Simulation summary

- Cs2K2Zn4Sb3P (space group Cm): r²SCAN electron effective mass 0.09 m_e
- Bi₂Sb₄S₄Te₅, Sn substitutional on Bi (next to 2 S and 4 Te) in a sheet, site fraction 1/4: HSE06 calculated largest spacing between adjacent energy levels near the Fermi level 0.601 eV, calculated ε(lowest unoccupied) − ε(highest occupied) 0.117 eV, maximum atom-resolved spin moment 0.144 Bohr magnetons
- NiAl2O4 (space group I41/amd), Be substituting for Ni, 1 in 4: LDA+U near-Fermi-level density of states (DOS, window half-width ≈ 0.4 eV) 0.166 states/eV per atom, degree of spin polarisation around E_F -100 %, total spin moment m_s of the cell 6 Bohr magnetons, maximum atom-resolved spin moment 1.744 Bohr magnetons
- Ir₁₂Hf₃Sc (space group P4/mmm, tetragonal), neutral Hf monovacancy (site 2 of 2), 32-atom supercell: r2SCAN+D3(BJ)-ATM near-Fermi-level density of states (DOS, window half-width ≈ 0.4 eV) 0.790 states/eV per atom
- Ga₂IrCr (space group Fm-3m, cubic): PBEsol near-Fermi-level density of states (DOS, window half-width ≈ 0.2 eV) 0.448 states/eV per atom, average band velocity magnitude at E_F 3.493 10⁵ m/s, degree of spin polarisation around E_F -11.35 %, G_VRH 57.34 GPa, modulus of elasticity (Hill average) 155.2 GPa, elastic stiffness coefficient c11 228.3 GPa
- Mo₆S₇Br (space group P1, triclinic), near pair: BEEF-vdW calculated largest spacing between adjacent energy levels near the Fermi level 0.848 eV, calculated ε(lowest unoccupied) − ε(highest occupied) 0.000 eV
- Pd₃TeS₂ (space group R32, rhombohedral): PET-OMAD-S (machine-learned potential) E_f -0.2 eV per atom
- Zn₄RhZr₅ (space group P4/mmm, tetragonal), (110) surface, 9.4 Å thin film: LDA WF 3.7 eV
- ordered Sc₅Sb₁.₅As₁.₅ (space group P-62m, hexagonal), neutral Sb interstitial, 32-atom supercell: HSE06 near-Fermi-level density of states (DOS, window half-width ≈ 0.4 eV) 0.582 states/eV per atom
- GaNbZr (space group P4/nmm, tetragonal), (100) surface, 9.6 Å thin film: GAM (remark: doubtful: it includes the strain energy of another functional's geometry) surface energy σ 2.4 J/m^2
- A15 triniobium tin, Co substitutional on Nb, site fraction 1/24: HSE06 near-Fermi-level density of states (DOS, window half-width ≈ 0.4 eV) 0.746 states/eV per atom
- In₃Pd₂Hf₃ (space group P-62m, hexagonal), (10-10) surface, 19.3 Å thin film: r²SCAN near-Fermi-level density of states (DOS, window half-width ≈ 0.2 eV) 0.615 states/eV per atom
- pyrite-type zinc peroxide, Al substitutional on Zn, site fraction 1/16: r²SCAN lattice constant a 4.861 Å, mean dopant-site bond length (CN = 6) 1.931 Å, relative variation of the volume per atom -0.732 %
- Sn₂SrTe₃ (space group Pmc2₁, orthorhombic): PBEsol (remark: doubtful) electron effective mass 0.21 m_e
- Y₃PSb₂ (space group I4/mmm, tetragonal), (100) surface, 4.2 Å thin film: PBEsol valence band maximum below the vacuum level 4.0 eV
- CrSnO2 (space group R-3m), neutral O vacancy, 28-atom cell: PBEsol+DMFT maximum PM-phase persistent d-shell moment 3.062 Bohr magnetons, largest unscreened (instantaneous) d-shell local moment 3.225 Bohr magnetons
- Rh₅VTi₆ (space group C2/m, monoclinic), Ni substitutional on Rh (next to 4 Rh, 8 Ti and 2 V), site fraction 1/15: r²SCAN substitution energy E_sub 1.1 eV
- Os₂Ba₆N₆O (space group R-3, rhombohedral), neutral O interstitial, 30-atom supercell: PBEsol near-Fermi-level density of states (DOS, window half-width ≈ 0.4 eV) 0.500 states/eV per atom, degree of spin polarisation around E_F 10.48 %, total spin moment m_s of the cell 1.598 Bohr magnetons, maximum atom-resolved spin moment 0.269 Bohr magnetons
- Ba₃AsPS₈ (space group P3m1, trigonal): HSE06 median energy of optical excitations 7.526 eV
- ordered MgSe₀.₅Te₀.₅ (space group R-3m, rhombohedral), (10-10) surface, 10.4 Å thin film: MS0 electron affinity χ 3.6 eV
- NiGdSb (space group F-43m, cubic), Zr substitutional on Gd, site fraction 1/8: PBEsol lattice constant a 6.277 Å, mean dopant-site bond length (CN = 4) 2.599 Å, relative variation of the volume per atom -1.532 %
- In₂ZnLa₃ (space group P-3m1, trigonal), (10-10) surface, 4.7 Å thin film: MACE-MPA-0 (machine-learned potential) surface energy σ 0.8 J/m^2
- Mn3FeP2 (space group Pm): r2SCAN+rVV10 (remark: doubtful) maximum atom-resolved spin moment 3.610 Bohr magnetons
- Mg2Cd3S5 (space group R3m), neutral S vacancy (site 5 of 5), 30-atom cell: HSE06 calculated largest spacing between adjacent energy levels near the Fermi level 2.200 eV, calculated ε(lowest unoccupied) − ε(highest occupied) 2.200 eV